Calculated properties

An ultrathin sheet of PdSe₆I₂ (space group P1̄, no. 2) (thickness of 2 layers) was studied in HSE06+D3, where its mean nearest-neighbour distance equals 2.411 Å, its thickness between the outermost atoms equals 10.97 Å and its mean spacing of neighbouring layers equals 6.803 Å.
CdHgS₂(100) surface (space group P4̄m2, no. 115) (10.4 Å thick film) was studied in hybrid DFT (HSE06), where its mean nearest-neighbour distance equals 2.504 Å, its separation of the film's two opposite outermost atomic planes equals 8.655 Å and its shortest interatomic distance equals 2.458 Å.
Within DFT (r2SCAN), SrAu₆Ge(112̄0) surface (space group R3̄m, no. 166) (10.3 Å thick film) is found to have a mean nearest-neighbour distance of 2.632 Å, a separation of the film's two opposite outermost atomic planes of 9.364 Å and a shortest interatomic distance of 2.478 Å.
The (0001) surface of hcp Sn (space group P63/mmc) (10.6 Å film) was studied in DFT (PBEsol), where its mean nearest-neighbour distance equals 3.241 Å, its separation of the film's two opposite outermost atomic planes equals 8.082 Å and its shortest interatomic distance equals 3.241 Å.
Ti₈Ir₂Ga(110) surface (space group C2/m, no. 12) (8.2 Å thick film) was studied in DFT (r2SCAN), where its mean nearest-neighbour distance equals 2.553 Å, its separation of the film's two opposite outermost atomic planes equals 7.744 Å and its shortest interatomic distance equals 2.421 Å.
MgBeSe₂(112̄0) surface (space group P3m1, no. 156) (7.8 Å thick film) was studied in DFT (r2SCAN), where its mean nearest-neighbour distance equals 2.274 Å, its separation of the film's two opposite outermost atomic planes equals 6.556 Å and its shortest interatomic distance equals 2.151 Å.
Within DFT (PBEsol), Mn₂Fe₃Al₃(010) surface (space group Immm, no. 71) (7.9 Å thick film) (remark: doubtful) is found to have a mean nearest-neighbour distance of 2.360 Å, a separation of the film's two opposite outermost atomic planes of 6.307 Å and a shortest interatomic distance of 2.254 Å.
Ru₂PtNiAl₄(112̄0) surface (space group R3̄m, no. 166) (4.2 Å thick film) was studied in DFT (r2SCAN), where its mean nearest-neighbour distance equals 2.527 Å, its separation of the film's two opposite outermost atomic planes equals 2.227 Å and its shortest interatomic distance equals 2.499 Å.
UCuGa(101̄0) surface (space group P6₃/mmc, no. 194) (11.9 Å thick film) was studied in DFT (PBEsol), where its mean nearest-neighbour distance equals 2.641 Å, its separation of the film's two opposite outermost atomic planes equals 10.59 Å and its shortest interatomic distance equals 2.527 Å.
Within hybrid DFT (HSE06), LaTeO₄F(110) surface (space group C2/m, no. 12) (11.8 Å thick film) is found to have a mean nearest-neighbour distance of 1.917 Å, a separation of the film's two opposite outermost atomic planes of 12.62 Å and a shortest interatomic distance of 1.787 Å.
Within DFT (r2SCAN), the (100) surface of Cu7Al3 (space group C2/m) (19.2 Å film) is found to have a mean nearest-neighbour distance of 2.511 Å, a separation of the film's two opposite outermost atomic planes of 17.70 Å and a shortest interatomic distance of 2.439 Å.
Within DFT (PBEsol), a (111) film of Ti3Te (about 7 Å thick, with Zr for the outermost Ti) is found to have a mean nearest-neighbour distance of 2.876 Å, a thickness between the outermost atoms of 5.493 Å and a nearest-neighbor distance between a substituted site and the rest of the film of 2.906 Å.
Within DFT (r2SCAN), the (10-10) surface of SrNiCu2 (space group R-3m) (5.9 Å film) is found to have a mean nearest-neighbour distance of 2.489 Å, a separation of the film's two opposite outermost atomic planes of 4.623 Å and a shortest interatomic distance of 2.276 Å.
AuSbTe(110) surface (space group C2/c, no. 15) (8.4 Å thick film) was studied in hybrid DFT (HSE06), where its mean nearest-neighbour distance equals 2.696 Å, its separation of the film's two opposite outermost atomic planes equals 7.404 Å and its shortest interatomic distance equals 2.669 Å.
Within hybrid DFT (HSE06), the (010) surface of Sr3SSe2 (space group Immm) (6.1 Å film) is found to have a mean nearest-neighbour distance of 3.022 Å, a separation of the film's two opposite outermost atomic planes of 3.283 Å and a shortest interatomic distance of 2.954 Å.
The (110) surface of Li2CdTl (space group F-43m) (9.5 Å film) was studied in DFT (PBEsol), where its mean nearest-neighbour distance equals 2.845 Å, its separation of the film's two opposite outermost atomic planes equals 7.853 Å and its shortest interatomic distance equals 2.820 Å.